| compound | space group | case | functional | theoretical energy gap [eV] |
|---|---|---|---|---|
| TiCoP | Pnma | (001) surface, 13.5 Å film | DFT-LDA | 0.00 |
| AgCu3 | - | (110) slab, ~8 Å slab cut parallel to {100} of the cubic parent structure, with Rh occupying the outermost Ag sites | HSE03 | 0.00 |
| CsRb3TeSSe4 | Cm | - | HSE | 1.88 |
| MgSc3In2 | - | (10-10) slab, ~9 Å slab cut parallel to {211} of the cubic parent structure, with Ga occupying the outermost In sites | HSEsol | 0.00 |